Cs2Rb2Au2HCl in P2/m, no. 10 / PET-OMat-S (machine-learned potential) / volume per atom 42 Å³ per atom
Ge7Si in P-43m / rSCAN / volume per atom 22 Å³ per atom
CaIrSn intermetallic in P4/nmm, no. 129 / PET-OMAD-S (machine-learned potential) / volume per atom 22 Å³ per atom
barium tin sulfide Ba3SnS4 in Pmm2, no. 25 / DFT (r2SCAN) / volume per atom 31 Å³ per atom
cadmium zinc telluride CdZn3Te4 in R3m, no. 160 / DFT (r2SCAN) / volume per atom 30 Å³ per atom
calcium lanthanum palladium arsenide CaLaPd2As2 in C2/m, no. 12 / hybrid DFT (HSE06) / volume per atom 22 Å³ per atom
Nb2Pd intermetallic in I4/mcm, no. 140 / PET-OMat-S (machine-learned potential) / volume per atom 18 Å³ per atom
SrLa2SnO6 in R-3, -4.5% uniaxial strain along [11-20] / r2SCAN+SOC / volume per atom 15 Å³ per atom